Calculated properties

Ba2YS3 (P-3m1, trigonal) by AM05 -> formation energy -2.16 eV/atom
Si7C (P-4m2), -0.8% biaxial strain in the (110) plane by Tersoff (force field) -> energy relative to the unstrained cell 1.245 meV/atom, mean in-plane stress, positive in tension -1.461 GPa
Al2BP3 (P3m1, trigonal) by DFT (PBEsol) -> lowest optical phonon at the zone centre (negative if imaginary) 87.83 cm⁻¹, mean lattice thermal conductivity at 300 K 29.55 W/(m K), lattice thermal conductivity across the c axis at 300 K 29.92 W/(m K), lattice thermal conductivity along the c axis at 300 K 28.80 W/(m K), mean lattice thermal conductivity at 300 K with a single isotope of each element 29.66 W/(m K)
Ta2AlC (R3m, rhombohedral), on the lattice of Ta2InC by hybrid DFT (HSE06) -> calculated band gap 0.00 eV; vs measured: unstrained Ta2AlC (211 MAX phase, P63/mmc): band gap = 0 eV (a metal, no gap)